MoWSe4 (P-3m1), Sb substituting for Se (site 2 of 4), 1 in 24 | DFT-LDA (remark: doubtful) | net spin moment of the cell: 0.002 μB | largest spin moment on one atom: 0.001 μB
InGaAl2Se6 (P1), Ti substituting for Al (site 1 of 2), 16.7% Ti | PW91 | net spin moment of the cell: 0.999 μB | largest spin moment on one atom: 0.752 μB